DFT results

crystal & symmetry & functional & transverse elastic wave velocity in the polycrystal [km s⁻¹] & ΘD (elastic) [K] \\
\hline
Hf2ScRu4In & P2/m, monoclinic & PET-OMat-S (machine-learned potential) & 2.674 & 347.1 \\
H2HgNBr & Pmma & rev-vdW-DF2 & 1.280 & 167.9 \\